DFT (r2SCAN) predicts that the v_Pd⁰ defect (next to 8 Pd, 2 W and 2 Zn) in Pd6WZn [P4/mmm] (32-atom host supercell) has a DOS within ~0.4 eV of E_F of 0.459 states/eV per atom.